Calculated properties

Calculations on T-gadolinium tantalate with MACE-MPA-0+D3(BJ) (machine-learned potential) yield a heat of formation of -3.45 eV atom⁻¹.
With PET-MAD-S 1.6+D3(BJ) (machine-learned potential), we obtain for C6Cl4S4 (P21/c) a volume per atom of 19.9 Å^3/atom.
Calculations on AlCuOSe (P4/nmm) (at p = 2 GPa) with rev-vdW-DF2 yield a volume per atom of 13.5 Å^3/atom.
Calculations on Mg5CdSe6 (P3m1) with PET-OMat-S (machine-learned potential) yield a bulk elastic modulus of 45 GPa.